Simulation summary

GaN(0001) fully covered by OH and H2O in a 3:1 ratio, one per top Ga site, MoF6 adsorbed, 1.05 nm² cell by transition-state theory on optB88-vdW//r²SCAN+rVV10 (remark: not checked against measurements; includes a surface proton's move; the polar slab has an unscreened field; the slab has a lower form) → Arrhenius parameter E_a of molecular desorption at 250 °C 1.45 eV, log10(k_des/s⁻¹) for molecular desorption at 150 °C 1.8, log10(k_des/s⁻¹) for molecular desorption at 250 °C 5.1, log10(k_des/s⁻¹) for molecular desorption at 350 °C 7.3, log10(k_des/s⁻¹) for molecular desorption at 450 °C 8.9
clean Pt(111) surface, reaction Ru(acac)2(CO)2 → C12H13O6Ru* + H* (by C-H scission; Ru(acac)2(CO)2 = bis(acetylacetonato)dicarbonylruthenium), 1.67 nm² cell by rev-vdW-DF2//r²SCAN+rVV10 (remark: r2SCAN+rVV10 missed its lab check on barriers; its electronic state is in doubt) → energy of the transition state with respect to the separated reactants -1.45 eV
amorphous SiO2 with 4.1 OH per nm², reaction O-[C3H9Si]* + AlHMe2 → O-AlHMe* + [C3H9Si]Me (AlHMe2 = hydridodimethylaluminium) at a full inhibitor layer of (dimethylamino)trimethylsilane (bound by SiMe3(NMe2) + H* → SiC3H9* + C2H7N; 2.8 per nm²), less one molecule per cell,, 1.45 nm² cell, gas at 10 Pa by transition-state theory on rev-vdW-DF2//r²SCAN+rVV10 (remark: not checked against measurements; one patch of a glass that a learned potential made; the slab has a lower form; with estimated vibrations) → log10(net TOF / s⁻¹) at 150 °C, without competing reactions -12.1, log10(net TOF / s⁻¹) at 250 °C, without competing reactions -10.1, log10(net TOF / s⁻¹) at 350 °C, without competing reactions -8.7
bare TiSi2(001) in the C54 phase, reaction C4H10O3P* + H2O → BuPO3H2 + OH* at a full inhibitor layer of butylphosphonic acid (bound by BuPO3H2 → PC4H10O3* + H*; 3.8 per nm²), 1.57 nm² cell, gas at 10 Pa by transition-state theory on optB88-vdW//r²SCAN+rVV10 (remark: r2SCAN+rVV10 missed its lab check on layers' densities and losses; includes a rearrangement of the surface; the saddle may be that of another motion; the slab has a lower form) → Arrhenius activation energy of the surface reaction starting from the adsorbed state at 250 °C 0.85 eV, log10 of the rate constant from the adsorbed state in s⁻¹ at 250 °C 5.5
β-Si3N4(0001) covered with Cl (6.0 nm⁻²) and NH (6.0 nm⁻²), reaction MoF6 → MoF5(Cl)* + F* (in which the surface's Si-Cl bond parts, with what it took from the surface in brackets), 1.50 nm² cell by HSE06-D3(BJ)//r²SCAN+rVV10 (remark: r2SCAN+rVV10 missed its lab check on barriers) → activation barrier from the adsorbed state 1.87 eV, energy of the transition state with respect to the separated reactants 1.59 eV
clean Ru(0001) surface, reaction C3H8N* + H2O → NMe3 + OH* at a full inhibitor layer of trimethylamine (bound by NMe3 → C3H8N* + ½ H2; 3.2 per nm²), 1.57 nm² cell by r²SCAN+rVV10 → zero-point correction to the TS energy referenced to the separated reactants -0.03 eV
a-HfO2 (6.7 OH/nm²), reaction Mo(cht)(CO)3 → Mo(cht)(CO)2* + CO (Mo(cht)(CO)3 = tricarbonyl(cycloheptatriene)molybdenum), 1.19 nm² cell, gas at 10 Pa by transition-state theory on r²SCAN+rVV10 (remark: this method missed its lab check on sticking probabilities; one patch of a glass that a learned potential made; the saddle may be that of another motion) → log10(net TOF / s⁻¹) at 150 °C, without competing reactions -8.0, log10(net TOF / s⁻¹) at 250 °C, without competing reactions -6.9, log10(net TOF / s⁻¹) at 350 °C, without competing reactions -6.2, log10(net TOF / s⁻¹) at 450 °C, without competing reactions -5.6
bare Mo(110), MoCl5 adsorbed on a full inhibitor layer of octylphosphonic acid (bound by OctPO3H2 → PC8H18O3* + ½ H2; 5.9 per nm²), 1.54 nm² cell, gas at 10 Pa by transition-state theory on r²SCAN+rVV10 (remark: not checked against measurements; the adsorbed precursor is ionized, so this holds only at about one per cell; with estimated vibrations) → log10 θ_eq of the intact molecule at 400 °C, neglecting reactions -4.4